Simulation summary

r2SCAN+rVV10 gives a neutral Y atom on Al's site in H-covered AlN(000-1) (H on three top atoms in four, 1.00 nm² cell) (remark: this method missed its lab check) a segregation energy from the sixth atomic layer to the second atomic layer (negative if favourable) of -0.28 eV.